Formula & Symmetry & Functional & Reflectivity at 450 nm [%] & Reflectivity at 550 nm [%] & Reflectivity at 633 nm [%] & Reflectivity at 650 nm [%] \\
\hline
Mo1 Pd1 Rh6 & P4/mmm & DFT (r2SCAN) & 73 & 74 & 76 & 76 \\
La1 Pt1 Sb1 & P3m1 & r²SCAN+rVV10 & 44 & 41 & 39 & 40 \\